Aurivillius-phase SrBi2Ta2O9 (Cmc21), Mg on Bi's site
functional: DFT-r2SCAN
net atomic charge of Mg from Bader analysis, defect charge state +1: 1.77 e
net atomic charge of Mg from Bader analysis, defect charge state -1: 1.77 e